According to rev-vdW-DF2, TiI4 on C2H5-covered, Al-terminated Al3Ti(110) (C2H5 coverage 5.7 nm⁻²) (simulation cell of 1.4 nm² in the surface plane) has a maximum Ti-I bond length within the adsorbate of 2.56 Å.